Calculated properties

Task: estimate the transition-state theory on HSE06-D3(BJ)//r2SCAN+rVV10 result for the reaction O-H* + AlMe3 → O-AlMe2* + CH4 (AlMe3 = trimethylaluminium) on amorphous SiO2 surface with an OH density of 4.1 nm⁻² (A = 1.45 nm², P = 10 Pa) (remark: r2SCAN+rVV10 missed its lab check on sticking probabilities; one patch of a glass that a learned potential made; the slab has a lower form).
Answer: k_B T² d ln k/dT for the reaction from the adsorbed state at 250 °C 0.13 eV, log10(k/s⁻¹) from the adsorbed state at 250 °C 11.7, common logarithm of the rate coefficient for the reverse process (per second) at 250 °C -5.7 and log10 of the reactive sticking coefficient at 250 °C 0.0

Q: What does ωB97M-V//ωB97X-D3(BJ) give for gaseous HfH(iPr)3 (name: hydridotriisopropylhafnium)?
A: The energy change of the cation on relaxation from the neutral geometry (with rearrangement) is -1.08 eV.

Q: What does CCSD(T)//PBE0-D3(BJ) give for the gas-phase reaction HN(CH3)2 → CH3NCH2 + H2 (remark: not checked against measurements)?
A: The enthalpy of reaction at 298 K is 96.5 kJ/mol.

Q: What does r2SCAN+rVV10 give for layered hexagonal (held flat) GaN with B on 8.33% of the cation sites (clamped to the wurtzite phase's (0001) plane at +2% biaxial strain, one quasi-random Ga44B4N48 cell)?
A: The volume per cation site is 21.97 Å^3, the ratio of the c to the a lattice parameter is 1.567 and the average in-plane stress (positive = tensile, negative = compressive) is -3.2 GPa.

Q: What does PBE0-D3(BJ)//ωB97X-D3(BJ) give for the removal of C2H4 from gaseous Mo(C2H4)(CO)5 to leave Mo(CO)5 (remark: not checked against measurements)?
A: The bond strength (BDE, 0 K) is 1.19 eV.

Task: estimate the PBEsol ΔSCF on r2SCAN+rVV10 geometries result for a C atom (in CH3; bonded to 3 H, and to Ga of the surface) of reacted SiMe3Cl (split into C2H6ClSi (on Ga and N) and CH3 (on Ga)) on bare GaN(10-10) (coverage 1.01 per nm²) (remark: its lab check passed, but had no case like this; other products may be lower).
Answer: C 1s BE (vs. E_vac of the adsorbate-free surface, one-point calibration to experiment) 288.58 eV

Q: What does PBEsol (partly with r2SCAN force constants) + T-matrix and Boltzmann transport give for Bi on Al's site in alpha-Al2O3 (neutral, averaged over directions) (remark: the same calculation in r2SCAN missed its lab check; may not be converged in the phonon mesh)?
A: The defect density threshold for 10% suppression of κ_ph at T = 300 K is 1.2e+19 per cm³ and the defect density threshold for 50% suppression of κ_ph at T = 300 K is 2e+20 per cm³.

Task: estimate the r2SCAN+rVV10//rev-vdW-DF2 result for loss of one H atom from adsorbed CCHCHCHCHC to the surface, forming CCHCHCCHC* and H*, on Si-terminated TiSi2 (C54) (111) (remark: the same calculation in rev-vdW-DF2 missed its lab check; the surface itself rearranges; the barrier may be far too high, as the path may not begin at the reactant's lowest pose).
Answer: transition-state energy relative to the adsorbed reactant 1.27 eV

Task: estimate the r2SCAN+rVV10 result for Gd-doped wurtzite Al0.67Sc0.33N with Gd on 4.17% of cation sites (σ = 0, single SQS configuration, Al30Sc16Gd2N48).
Answer: volume per cation site 23.57 Å^3, ratio of the c to the a lattice parameter 1.520 and mean internal coordinate u 0.3975

Task: estimate the r2SCAN + defect scattering theory result for cobalt-site nickel (Ni_{Co}) in CoSi2 (Fm-3m) (remark: not checked against measurements).
Answer: residual resistivity increase per at.% of defects, dilute limit 0.581 μΩ cm per at.%

Q: What does HSE06-D3(BJ)//r2SCAN+rVV10 give for the reaction Hf(CH3COO)3* + F* → Hf vacancy + HfF(CH3COO)3(g) at a top Hf atom (originally bonded to already come out onto the surface, 6.3 Å from its site, and has 6 F) on fluorinated m-HfO2(-111), F areal density 18.3 × 10¹⁴ cm⁻² (restructured surface, 1.31 nm² supercell) (remark: not checked against measurements; includes a rearrangement of the surface; the surface has many rebuilt forms, and lower ones may exist; the surface is metastable, as it has a lower form)?
A: The E_des of the etch product is 4.18 eV.

Q: What does LC-ωPBE-D3(BJ)/SMD//B3LYP-D4 give for H2F3⁻ attack on SiH(SiH3)2-H (a cluster representing silicon) with Si–H cleavage in water (3 additional explicit water molecules, 1 M etchant, associative mechanism) (remark: this method missed its lab check)?
A: The Gibbs free energy barrier at 25 °C (largest rise from the reactants or any preceding minimum) is 83.5 kJ/mol and the log10 of the per-bond transition state theory rate in s⁻¹ at 25 °C in 1 M etchant is -1.8.

Task: estimate the transition-state theory on HSE06-D3(BJ)//r2SCAN+rVV10 result for the reaction N-H* + TaCl5 → N-TaCl4* + HCl on a-Si3N4 with 4.3 NH2/nm² and 4.3 NH/nm² (A = 1.16 nm², P = 10 Pa) (remark: r2SCAN+rVV10 missed its lab check on sticking probabilities; includes a surface proton's move; its edge-sharing tetrahedra may be unusually reactive; one patch of a glass that a learned potential made; the adsorbed by-product has given its proton to another atom; the slab has a lower form).
Answer: log10 of the net rate per site in s⁻¹ at 150 °C, ignoring competing reactions 1.1, log10 of the net rate per site in s⁻¹ at 250 °C, ignoring competing reactions 3.3, log10 of the net rate per site in s⁻¹ at 350 °C, ignoring competing reactions 4.0 and log10 of the net rate per site in s⁻¹ at 450 °C, ignoring competing reactions 4.0

Task: estimate the r2SCAN+rVV10 result for Zr-substituted rutile TiO2 (1 Zr_Ti per 8-f.u. cell) ((001)-oriented film under +2% biaxial strain, space group C2) (remark: not checked against measurements).
Answer: mean bond distance around Ti 1.955 Å, minimum first-shell bond length R_min of Ti 1.858 Å, effective coordination number of Ti 5.6, maximum Ti displacement from the ideal position 0.21 Å, mean bond distance around Zr 2.086 Å and minimum first-shell bond length R_min of Zr 2.066 Å

Task: estimate the r2SCAN result for a Zn atom (bonded to 5 O; 2.33 Å from the defect) at interstitial H (charge +1; as a hydroxyl; nearest metals Zn at 2.3 Å, In at 2.6 Å, Ga at 2.7 Å, In at 2.7 Å and In at 2.9 Å) in a-InGaZnO (In:Ga:Zn = 4:1:1) (remark: not checked against measurements; a learned potential made the glass; includes a lasting rearrangement of the glass; without the cell's charged background, about 0.2 eV higher per unit of positive charge; with the core hole its sign may differ).
Answer: initial-state zinc 1s core-electron binding energy minus its mean value in the film without defects 0.03 eV and change in the atom's initial-state Zn 1s binding energy on introducing the defect 0.43 eV

Q: What does PBEsol + non-self-consistent spin-orbit coupling on rescaled r2SCAN geometries give for Mo3Si (Pm-3n) (remark: not checked against measurements)?
A: The bulk Sharvin conductance per unit area in the [1-21] direction at 300 K is 0.775 ×10¹⁵ S/m².

Task: estimate the rev-vdW-DF2//r2SCAN+rVV10 result for the etch step CHF3(g) → CF2 (near the surface, with no covalent bond to it) + F (on 1 Ti) + H (on 1 O) (CHF3 breaking its C-F bond) on adsorbate-free anatase TiO2(001) (1.28 nm^2 surface supercell) (remark: not checked against measurements; a higher saddle may lie on the way; the saddle covers only a later part of the step; the saddle covers only part of the step).
Answer: activation energy of the reverse reaction 0.14 eV

Q: What does r2SCAN+rVV10//rev-vdW-DF2 give for cyclo[CH2CH2CH2CH2CH2CH2]* → cyclo[CH2CH2CH2CH2CH2CH]* + H* on Cu(111) (remark: the same calculation in rev-vdW-DF2 missed its lab check)?
A: The transition-state energy relative to the adsorbed reactant is 1.38 eV and the apparent activation barrier, referenced to the gas-phase reactant is 0.74 eV.

Q: What does RPBE + Boltzmann transport give for LiNi2Si (Fm-3m) (remark: the same calculation in r2SCAN missed its lab check)?
A: The phonon-limited electrical resistivity at 295 K is 6.88 μΩ·cm, the phonon-limited electrical resistivity at 373 K is 8.96 μΩ·cm and the phonon-limited electrical resistivity at 673 K is 16.7 μΩ·cm.

Q: What does HSE06 on r2SCAN geometries give for an O atom (bonded to 2 In and 2 Zn; 1.90 Å from the defect) at interstitial H (charge -1; as a hydroxyl; nearest metals Zn at 2.3 Å, Zn at 2.5 Å, In at 2.6 Å, In at 2.6 Å and In at 2.9 Å) in a-InGaZnO (In:Ga:Zn = 3:1:2) (remark: such values missed their lab check; a learned potential made the glass; it may ionize in a larger cell; metals trap two of the electrons, and in HSE06 such forms are almost never as stable as charge +1)?
A: The nuclear quadrupole coupling constant C_Q of ¹⁷O is -2.24 MHz.

Q: What does r2SCAN+rVV10 on rescaled rev-vdW-DF2 geometries give for F absorbed interstitially just under the (0001) surface of Ru (1.7 F nm⁻², minimum-energy site for 2.15 Å ≤ depth ≤ 4.3 Å) (remark: the same calculation in rev-vdW-DF2 missed its lab check on pure metals)?
A: The fluorine incorporation energy for μ_F = E(HF) − ½ E(H2) (gas-phase references, negative if exothermic) is 5.88 eV and the ΔE vs. F(ads) is 6.45 eV.

Task: estimate the rev-vdW-DF2//r2SCAN+rVV10 result for the reaction Mo(NtBu)2(NMe2)2 → Mo(NtBu)(NMe2)2* + NtBu* (Mo(NtBu)2(NMe2)2 = bis(tert-butylimido)bis(dimethylamido)molybdenum) at a full inhibitor layer of pyridine (bound by pyridine → C5H4N* + ½ H2; 4.6 per nm²) on bare Mo(110) surface (simulation cell cross-section 1.54 nm²) (remark: not checked against measurements; from a constrained structure, not a true saddle; the inhibitors move aside, over an unknown barrier).
Answer: energy of the transition state with respect to the separated reactants 8.45 eV, E_TS − E_IS, with the adsorbed state as initial state (IS) 9.11 eV and shift of the transition-state energy by the inhibitor, inhibited less uninhibited surface, each at its best site 12.65 eV

Q: What does ωB97M-V/SMD//B3LYP-D4 give for the aqueous reaction Si(NH2)3(N(CH3)(SiH3)) + H2O → SiH3(NHCH3) + Si(OH)(NH2)3 (undissociated molecules at 1 mol/L in pure water, no explicit solvent) (remark: checked against only a few measurements)?
A: The ΔG of reaction (25 °C) is -48.8 kJ/mol and the ΔE_elec of reaction is -32.1 kJ/mol.

Task: estimate the CCSD(T)//PBE0-D3(BJ) result for the gas-phase reaction Al(CH3CH(CH2)CH3)2(acac) → Al(CH3C(O)CHC(CH2)O)(CH3CH(CH2)CH3) + CH3CH(CH3)CH3 (acac: acetylacetonate) (remark: not checked against measurements).
Answer: enthalpy of reaction at 298 K 81.0 kJ/mol

Q: What does r2SCAN-D4//ωB97X-D3(BJ) give for the appearance of F⁺ from gaseous CH2FI under electron impact (co-products: CH2I + 2 e⁻)?
A: The thermochemical threshold E_th(0 K) is 21.99 eV.

Task: estimate the HSE06 result for boron-site carbon (C_{B}) in cubic BP (electrically neutral, paramagnetic with 1 unpaired e⁻) (remark: from a small supercell, whose images affect the defect strongly).
Answer: isotropic on-site force constant of C 19.3 eV/Å²

Task: estimate the r2SCAN+rVV10 result for the reaction O-SiH2I* + H2O → O-SiH2(OH)* + HI (co-reactant's ligand exchange; following O-H* + SiH2I2 → O-SiH2I* + HI; the grafted Si is bonded to one O of the surface) on amorphous InGaZnO4 surface with an OH density of 6.9 nm⁻² (periodic surface cell, 1.16 nm²) (remark: this method missed its lab check on barriers; a higher saddle may lie on the way; a lower path may exist; one patch of a glass that a learned potential made).
Answer: reaction barrier starting from an intermediate, E_act 1.02 eV, E_TS − E(separated reactants) -0.11 eV, backward barrier from an intermediate 1.42 eV and overall energy barrier including desorption (largest rise from any state to a later one) 1.52 eV

Q: What does vdW-DF2 give for NEt3 adsorbed on W(110), with half a layer of O in threefold hollows (2×1) (molecularly adsorbed at 0.88 per nm²) (remark: not checked against measurements)?
A: The adsorption energy (negative if bound) is -0.65 eV.

Q: What does rev-vdW-DF2 give for adsorbed NH on the silicon-terminated (210) surface of TiSi (indexed with b < c < a) (remark: this method missed its lab check)?
A: The E_form using NH3 gas and H2 gas as references is -0.94 eV.

Q: What does ωB97X-D3(BJ) give for gaseous ScCl3(AsH3)⁺ (doublet, cation of: (arsine)trichloroscandium)?
A: The zero-point energy is 0.798 eV, the minimum harmonic frequency ω_min is 42 cm⁻¹ and the highest ν_harm is 2401 cm⁻¹.

Task: estimate the HSE06 result for the self-trapped-hole peroxide state (q = +2) in a-In-Ga-Zn-O with In:Ga:Zn = 4:2:3 (on atoms up to a few Å from a valence-band-edge O atom initially bound to Zn at 1.90 Å and to In at 2.04 and 2.17 Å, Fermi energy at the conduction band edge, with respect to the perfect film) (remark: a learned potential made the glass; not checked against measurements, and a related check on crystals missed; one site in one model).
Answer: formation energy of the defect in the +2 charge state 2.22 eV

Task: estimate the r2SCAN+rVV10 on rescaled rev-vdW-DF2 geometries result for O diffusing outward at the Pt(111) surface (from the preferred subsurface site in the top 2.15 Å to the preferred adsorption site, at 2.1 O atoms per nm²).
Answer: zero-point-exclusive overall barrier height 0.86 eV